DFT results

monoclinic InGaZnO₄ (space group P2/m, no. 10), Al(Ga)-v(Ga), Ga and Zn ordered in rows, charge -2, spin 1/2, about Cs symmetry, nucleus: Zn with 5 O at 1.99 to 2.08 Å, 2.08 Å from the atom with the most spin, mean of 2 alike by DFT-HSE06 → atomic spin population (Voronoi partitioning) -0.002 electrons, s-orbital spin population in the atom's PAW sphere -0.003 electrons, PAW-sphere p spin population of the atom -0.004 electrons, d contribution to the site's PAW-sphere spin magnetisation 0.004 electrons
the reaction cyclo[C(CH2CH3)(O)CHCHCHCH]* → CH3CH2C(O)CHCHCHCH* on Co(0001) by RPBE//rev-vdW-DF2 → energy barrier for the surface reaction from the adsorbed initial state 0.54 eV
orthorhombic TiSi₂ (space group Fddd, no. 70), C54 structure, axes b < a < c, in biaxial tension in (100), equal strains in the plane, free along its normal by RPBE → true stress averaged over the two in-plane directions at ε_biax = 0.8% 3.20 GPa, true stress averaged over the two in-plane directions at ε_biax = 2% 7.48 GPa, true stress averaged over the two in-plane directions at ε_biax = 4% 13.3 GPa, true stress averaged over the two in-plane directions at ε_biax = 6% 17.8 GPa, true stress averaged over the two in-plane directions at ε_biax = 8% 21.0 GPa
gaseous OsCp⁻, triplet, anion of: (cyclopentadienyl)osmium by r2SCAN-D4//ωB97X-D3(BJ) (remark: a ground state's spin is unsure) → relative electronic energy of the quintet state (triplet = 0) 0.21 eV
rutile-phase TiO₂, (100) film at +2% biaxial strain, space group Pnn2 by DFT-PBEsol (remark: not checked against measurements) → calculated band-gap energy 1.98 eV
sphalerite-type GaN with Ca and Ti occupying 12.5% and 12.5% of the cation sublattice, respectively, zero pressure, one Ga₃₆Ca₆Ti₆N₄₈ SQS by r2SCAN+rVV10 → mean Bader charge on Ga atoms 1.63 e, mean Bader charge on Ti atoms 2.01 e, mean Bader charge on Ca atoms 1.44 e, mean Bader charge on N atoms -1.65 e
fluorinated hexagonal wurtzite (P6_3mc) ZnO(10-10) with 11.9 F/nm², etch step *ZnF2 + HF(g) → *ZnF2-F + H (on 1 O) (HF splitting its H-F bond), 1.34 nm² surface cell by r2SCAN+rVV10 (remark: not checked against measurements; no saddle was found; the barrier from the intact adsorbed state is unknown; the surface is metastable, as it has a lower form) → activation energy from the initial state 0.00 eV
orthorhombic PtSi(110) (space group Pnma, no. 62), outer planes as cut: Si/Si/Pt2/Si at depths of 0.0/0.4/1.0/1.5 Å, axes: 5.7 × 3.6 × 6.0 Å by optB88-vdW//rev-vdW-DF2 (remark: not checked against measurements) → E_surf (at mid-range chemical potentials) 1.46 J/m²